crystal; symmetry; method; density ρ [g/cm^3]; energy relative to competing phases [meV per atom]; N(E_F) [per eV per atom]
Dy2Sc; P63/mmc, hexagonal; optB86b-vdW; 7.34; 32; 1.37